r2SCAN molecular dynamics gives the recoil ejection of Hf(OH) from the surface of amorphous HfO2 with 6.7 OH per nm² (outward-normal kick to Hf(OH) (5× Hf-O surface bonds, Hf at −3.64 Å relative to the highest atom), 1.19 nm² cell area, 0 K, one trajectory, 21.96 eV recoil, fragment comprising the kicked atoms and ligands that remained bound to them, less any that dissociated) (remark: may be off, as the trajectory didn't conserve energy well; a learned potential made the glass) a force pulling the departing fragment back (at 102.57 fs) of 2.06 eV/Å, a force pulling the departing fragment back (at 124.96 fs) of 1.42 eV/Å, a force pulling the departing fragment back (at 147.2 fs) of 0.48 eV/Å, a force pulling the departing fragment back (at 171.47 fs) of 1.98 eV/Å, a force pulling the departing fragment back (at 198.63 fs) of 1.16 eV/Å and a force pulling the departing fragment back (at 227.11 fs) of 1.14 eV/Å. HSE06-D3(BJ)//r2SCAN+rVV10 with a ωB97M-V cluster correction gives the etch step (*Ge)2(*GeH)Si(OH) + H2O(g) + H2O(g) → (*Ge)2Si(OH)2 + *GeH2 + H2O(g) (H2O breaking the Si-Ge dimer bond, with a second H2O as the proton's relay) on Si0.5Ge0.5(100) surface with OH on the Si atom and H on the Ge atom of every dimer, on alternating sides of the dimer row (Si site, starting coordination 1 O (1.66 Å) + 3 Ge (2.39, 2.39, 2.46 Å), rupture of the 2.46 Å bond, lateral cell area 1.22 nm²) (remark: r2SCAN+rVV10 missed its lab check on barriers; a higher saddle may lie on the way; one random arrangement of the alloy) an activation barrier (from the adsorbed state) of 1.13 eV, a transition-state energy (relative to the separated reactants) of -0.10 eV and a reverse barrier (from the adsorbed products) of 1.23 eV. DFT-r2SCAN predicts that ruthenium substituting for silicon at the Σ5 (310)[001] symmetric tilt grain boundary in fluorite NiSi2 (solute on the Si site 1.8 Å away from the interface plane, boundary area of 0.92 nm² per solute atom) (remark: not checked against measurements) has a segregation energy from a substitutional site in bulk NiSi2 (negative if bound) of 0.30 eV. HSE06 on r2SCAN geometries predicts that an O atom (bonded to 3 In; to 3 In and 1 Ga without the defect; 2.92 Å from the defect) at interstitial H (charge -1; as a hydroxyl; nearest metals Ga at 2.5 Å, In at 2.7 Å, In at 2.8 Å, In at 3.0 Å and In at 3.1 Å) in In-Ga-O in the amorphous phase (In:Ga at. ratio 2:1) (remark: such values missed their lab check; a learned potential made the glass; it may ionize in a larger cell; metals trap two of the electrons, and in HSE06 such forms are almost never as stable as charge +1; includes a lasting rearrangement of the glass) has a quadrupole coupling C_Q of ¹⁷O of 4.21 MHz. optB88-vdW//rev-vdW-DF2 gives adsorbed SiH3CH3 → adsorbed SiH2CH3 + adsorbed H on Co/Si-terminated CoSi(100) bearing 0.6 iPr-dad ligands per nm² (1.56 nm² cell, iPr-dad: 1,4-diisopropyl-1,4-diazabutadiene) (remark: not checked against measurements; an adsorbed state may be short-lived; it may split as it lands) a reaction energy (each species adsorbed separately) of -0.42 eV. r2SCAN molecular dynamics gives the recoil ejection of F from the surface of initially bare Si(100), with buckled dimers (p(2×2)), then modified (added F: 16.9 per nm²) (kick along the outward normal to the F atom, which has 1 F-Si bond to the surface and is outermost, 1.18 nm² cell at 0 K) (remark: this method missed its lab check on differences between elements' cohesive energies; may be off, as the trajectory didn't conserve energy well) a threshold recoil energy (at which the F leaves as F3Si) of 4.32 eV. transition-state theory on PBEsol with r2SCAN+rVV10's prefactor predicts that one Pd adatom at the triangular-microfaceted B step of the Al(111) surface (remark: the same calculation in r2SCAN+rVV10 missed its lab check on barriers; the adatom is metastable, as it's lower once it enters or rearranges the surface) has a rate per path of hopping on the terrace (25 °C) of 8.8e+10 s⁻¹. ωB97M-V//r2SCAN+rVV10 gives the reaction Pb* + 2 F* + 2 H(Me2amd)(g) → Pb vacancy + Pb(Me2amd)2(g) + 2 HF(g) (Me2amd = N,N'-dimethylacetamidinate) at a top Pb atom (originally bonded to 7 F) on β-PbF2(111) (1.35 nm² cell) (remark: r2SCAN+rVV10 missed its lab check on which materials etch; may include a rearrangement of the surface; the vacancy's form may be peculiar to r2SCAN+rVV10) an overall reaction energy per atom removed of 3.41 eV.